Computed values

1. WF6 adsorbed on the bare W2N(001) surface (tetragonal, β-Mo2N structure), coverage 0.68 per nm², intact: r²SCAN+rVV10 (remark: partly dissociated, with a bond stretched by over 18%; the surface is metastable, as it has a lower form) shortest bond length between adsorbate W and surface W 2.61 Å, closest bonding distance of adsorbate W to surface N 2.14 Å, closest bonding distance of adsorbate F to surface W 2.07 Å, largest W-F bond length change, adsorbed minus free molecule 0.364 Å